Calculated properties

r²SCAN predicts that Al [Fm-3m] (in tension along [100], other stresses relaxed) (remark: past the first instability in r2SCAN) has a deformation energy ΔE at 35% strain in tension of 348.7 meV per atom and a deformation energy ΔE at 37.5% strain in tension of 382.6 meV per atom. r²SCAN gives an ordered alloy with scandium at a site fraction x = 1/6 on the gallium sublattice of GaN [#186] (wurtzite, charge-neutral Ga5ScN6 supercell, space group P31m, uniaxial tension along [0001], other stress components relaxed) a deformation energy ΔE at 13.9% strain in tension of 174.3 meV per atom, a deformation energy ΔE at 14.5% strain in tension of 186.8 meV per atom, a deformation energy ΔE at 15% strain in tension of 196.8 meV per atom, a deformation energy ΔE at 15.3% strain in tension of 203.2 meV per atom, a deformation energy ΔE at 15.6% strain in tension of 209.6 meV per atom and a deformation energy ΔE at 16.2% strain in tension of 221.8 meV per atom. r²SCAN gives SiC [P63mc] (4H polytype, in compression along [2-1-10], other stresses relaxed) an E_strain at 0.8% compressive strain of 1.1 meV per atom, an E_strain at 2% compressive strain of 6.8 meV per atom, an E_strain at 4% compressive strain of 28.1 meV per atom, an E_strain at 6% compressive strain of 65.6 meV per atom, an E_strain at 8% compressive strain of 121.2 meV per atom and an E_strain at 10% compressive strain of 196.8 meV per atom. r²SCAN gives TiSi2 [#70] (C54 phase with b < a < c, strained uniaxially along the (001) normal, no lateral cell relaxation) (remark: past the first instability in r2SCAN) a deformation energy ΔE at 12% strain in tension of 185.4 meV per atom, a deformation energy ΔE at 15% strain in tension of 261.8 meV per atom, a deformation energy ΔE at 18% strain in tension of 341.8 meV per atom, a deformation energy ΔE at 21% strain in tension of 424.0 meV per atom, a deformation energy ΔE at 24% strain in tension of 507.0 meV per atom and a deformation energy ΔE at 27% strain in tension of 588.9 meV per atom. r²SCAN predicts that Ir [Fm-3m] (in biaxial tension in (100), equal strains in the plane, free along its normal) (remark: past the first instability in r2SCAN) has a strain energy E_s at biaxial strain ε = 8% of 298.6 meV per atom, a strain energy E_s at biaxial strain ε = 10% of 432.3 meV per atom, a strain energy E_s at biaxial strain ε = 11.2% of 513.0 meV per atom, a strain energy E_s at biaxial strain ε = 12% of 572.6 meV per atom, a strain energy E_s at biaxial strain ε = 12.5% of 607.0 meV per atom and a strain energy E_s at biaxial strain ε = 13% of 640.2 meV per atom. r²SCAN predicts that an ordered alloy with Sc on 1 of 2 Al sites in AlN [P63mc] (wurtzite structure, neutral AlScN2 cell of symmetry P3m1, Sc fills whole (0001) planes, in shear on (10-10) along [-12-10], other stresses relaxed) has a strain energy at 17.5% shear strain of 73.3 meV per atom, a strain energy at 19.2% shear strain of 84.0 meV per atom and a strain energy at 21% shear strain of 93.6 meV per atom. r²SCAN gives NbN [#225] ((111)[11-2] shear loading, all other σ_ij = 0) (remark: in r2SCAN the structure is unstable, or nearly so, even before it's strained) a strain energy at 1.4% shear strain of 0.9 meV per atom, a strain energy at 3.5% shear strain of 5.5 meV per atom, a strain energy at 7% shear strain of 22.0 meV per atom, a strain energy at 8.8% shear strain of 33.3 meV per atom, a strain energy at 9.4% shear strain of 37.7 meV per atom and a strain energy at 10.5% shear strain of 45.3 meV per atom. r²SCAN predicts that IrO2 [#136] (rutile-type structure, in tension along [100], other stresses relaxed) (remark: run without spin, though a magnetic state lies lower at the highest stress) has a deformation energy ΔE at 30% strain in tension of 434.4 meV per atom, a deformation energy ΔE at 32.5% strain in tension of 504.9 meV per atom, a deformation energy ΔE at 35% strain in tension of 574.0 meV per atom and a deformation energy ΔE at 37.5% strain in tension of 638.8 meV per atom.